DFT results

DFT-r2SCAN predicts that Ag2CoCr2S6 in C2/m has a mean phonon frequency (Ag) of 84 cm-1, a mean phonon frequency (Co) of 246 cm-1, a mean phonon frequency (Cr) of 226 cm-1 and a mean phonon frequency (S) of 279 cm-1.
DFT-r2SCAN predicts that Ba2CuZnO2Se2 in P3m1 has a mean phonon frequency (Ba) of 98 cm-1, a mean phonon frequency (Cu) of 124 cm-1, a mean phonon frequency (Zn) of 145 cm-1, a mean phonon frequency (O) of 344 cm-1 and a mean phonon frequency (Se) of 124 cm-1.